Calculated properties

At the DFT-r2SCAN level, Zn3Mo2N4 in P31m shows a calculated bandgap energy of 0.39 eV.